Simulation summary

hexagonal Sc-Os compound ScOs2 (No. 194), (10-10) face, 4.5 Å slab
functional: DFT (r2SCAN)
γ_surf: 2.64 J/m²

fcc lanthanum
functional: WC
density of states within about 0.4 eV of the Fermi energy: 1.679 states/eV per atom

CaSc2ZrO6 (P21/c), (010) surface, 7.7 Å film
functional: PET-OMat-S (machine-learned potential)
γ_surf: 0.74 J/m²

monoclinic W2MoS5Te (No. 8)
functional: DFT (PBE)
remark: doubtful: it includes the strain energy of another functional's geometry
ΔHf: -0.73 eV atom⁻¹

WC-type niobium mononitride (No. 187), (11-20) face, 5.9 Å slab
functional: PET-OMAD-S (machine-learned potential)
γ_surf: 2.79 J/m²

orthorhombic ordered Si1.5Ge0.5C (No. 44), (1 0 0) face, 4.8 Å slab
functional: DFT (PBE)
density of states within about 0.2 eV of the Fermi energy: 0.505 states/eV per atom

ε-iron monosilicide, As on the Si site (AsSi), 1/16 substitution
functional: DFT (r2SCAN)
remark: doubtful: the cells may be in different spin or electronic states, so their differences needn't come from the stated change
substitutional energy: 0.96 eV

cubic GaB3P4 (No. 215), neutral vacancy on the Ga sublattice (VGa), 32-atom simulation cell, with respect to the elemental phases
functional: PBE+D2
remark: doubtful: it includes the strain energy of another functional's geometry
E_form: 3.11 eV